| crystal | system | theory | remark | result |
|---|---|---|---|---|
| amorphous In-Ga-Zn oxide (In:Ga:Zn = 2:3:1) | Ga atom (bonded to 4 O; to 5 O without the defect; 3.87 Å from the defect) at an O vacancy (charge 0; the missing O was bonded to 2 In and 2 Ga; nearest metals In at 1.9 Å, Ga at 1.9 Å, Ga at 2.4 Å, In at 2.4 Å and In at 3.6 Å) | HSE06 on r2SCAN geometries | such values missed their lab check; a learned potential made the glass | quadrupole coupling C_Q of ⁷¹Ga 29.5 MHz |
| amorphous In-Ga-Zn oxide (In:Ga:Zn = 3:2:1) | Ga atom (bonded to 4 O; 3.90 Å from the defect) at interstitial H (charge -1; as a hydroxyl; nearest metals Ga at 2.6 Å, Ga at 2.6 Å, In at 2.6 Å, Ga at 2.6 Å and In at 2.7 Å) | LAK on r2SCAN geometries | such values missed their lab check; a learned potential made the glass; it may ionize in a larger cell; metals trap two of the electrons, and in HSE06 such forms are almost never as stable as charge +1 | quadrupole coupling C_Q of ⁷¹Ga -17.5 MHz |
| amorphous In-Ga-Zn-O (In:Ga:Zn = 1:4:1) | Ga atom (neighbours O at 1.84, 1.90, 1.96 and 1.96 Å; H at 1.70 Å; nearest metal Ga at 3.20 Å; 1.7 Å from the defect) at interstitial H (charge -1; as H on metal; nearest metals Ga at 1.7 Å, Ga at 1.8 Å, Ga at 2.7 Å, Ga at 2.9 Å and Zn at 3.2 Å) | HSE06 on r2SCAN geometries | such values missed their lab check; a learned potential made the glass; usually not the lowest form at this charge | quadrupole coupling C_Q of ⁷¹Ga 15.6 MHz; field-gradient asymmetry η 0.48 |
| amorphous In-Ga-Zn-O (In:Ga:Zn = 3:1:1) | Ga atom (bonded to 5 O at 1.87 to 2.08 Å), defect-free, melt-quenched sample 8 | HSE06 on r2SCAN geometries | such values missed their lab check; a learned potential made the glass | quadrupole coupling C_Q of ⁷¹Ga 11.6 MHz |
| amorphous Ga-Zn-O with Ga:Zn = 2:1 | Ga atom (bonded to 5 O; 2.40 Å from the defect) at interstitial H (charge -1; as a hydroxyl; nearest metals Ga at 2.4 Å, Zn at 2.4 Å, Zn at 2.5 Å, Ga at 3.0 Å and Ga at 3.4 Å) | HSE06 on r2SCAN geometries | such values missed their lab check; a learned potential made the glass; metals trap two of the electrons; includes a lasting rearrangement of the glass | quadrupole coupling C_Q of ⁷¹Ga 32.5 MHz |
| non-crystalline Ga2O3 | Ga atom (bonded to 6 O at 1.92 to 2.16 Å), defect-free, melt-quenched sample 5 | r2SCAN | such values missed their lab check; a learned potential made the glass | quadrupole coupling C_Q of ⁷¹Ga 13.8 MHz; field-gradient asymmetry η 0.34 |
| amorphous In-Ga oxide (In:Ga = 2:1) | Ga atom (bonded to 5 O; 3.90 Å from the defect) at an O vacancy holding one H (charge -1; as H on metal; the missing O was bonded to 2 In and 1 Ga; nearest metals Ga at 1.9 Å, In at 2.1 Å, In at 2.3 Å, In at 3.2 Å and Ga at 3.3 Å) | HSE06 on r2SCAN geometries | such values missed their lab check; a learned potential made the glass; metals trap two of the electrons, and in HSE06 such forms are almost never as stable as charge +1 | quadrupole coupling C_Q of ⁷¹Ga -12.4 MHz |
| amorphous Ga-Zn oxide (Ga:Zn = 5:1) | Ga atom (bonded to 4 O; 2.53 Å from the defect) at interstitial H (charge +1; as a hydroxyl; nearest metals Ga at 2.5 Å, Ga at 2.6 Å, Ga at 2.6 Å, Ga at 2.7 Å and Ga at 3.3 Å) | r2SCAN | such values missed their lab check; a learned potential made the glass; includes a lasting rearrangement of the glass | quadrupole coupling C_Q of ⁷¹Ga 29.5 MHz; field-gradient asymmetry η 0.40 |
| amorphous In-Ga-O with In:Ga = 1:1 | Ga atom (bonded to 4 O at 1.83 to 1.87 Å), defect-free, melt-quenched sample 5 | r2SCAN | such values missed their lab check; a learned potential made the glass; the sign means little, as η is near 1 | quadrupole coupling C_Q of ⁷¹Ga -9.2 MHz; field-gradient asymmetry η 0.91 |
| amorphous In-Ga-Zn-O (In:Ga:Zn = 1:2:1) | Ga atom (bonded to 5 O; to 4 O without the defect; 3.58 Å from the defect) at interstitial H (charge -1; as H on metal; nearest metals Ga at 1.6 Å, In at 2.1 Å, Zn at 2.9 Å, Zn at 3.4 Å and Zn at 3.4 Å) | HSE06 on r2SCAN geometries | such values missed their lab check; a learned potential made the glass; usually not the lowest form at this charge; includes a lasting rearrangement of the glass; the sign means little, as η is near 1 | quadrupole coupling C_Q of ⁷¹Ga -16.6 MHz |
| amorphous In-Ga oxide (In:Ga = 1:5) | Ga atom (bonded to 4 O; 3.49 Å from the defect) at an O vacancy (charge 0; the missing O was bonded to 3 Ga; nearest metals Ga at 1.4 Å, Ga at 1.8 Å, Ga at 2.2 Å, Ga at 3.4 Å and Ga at 3.4 Å) | r2SCAN | such values missed their lab check; a learned potential made the glass | quadrupole coupling C_Q of ⁷¹Ga 19.7 MHz; field-gradient asymmetry η 0.53 |
| amorphous In-Ga-O with In:Ga = 1:2 | Ga atom (bonded to 4 O; 3.14 Å from the defect) at an O vacancy (charge 0; the missing O was bonded to 1 In and 2 Ga; nearest metals In at 1.7 Å, Ga at 1.8 Å, Ga at 2.8 Å, Ga at 3.1 Å and In at 3.3 Å) | HSE06 on r2SCAN geometries | such values missed their lab check; a learned potential made the glass; includes a lasting rearrangement of the glass | quadrupole coupling C_Q of ⁷¹Ga 13.8 MHz |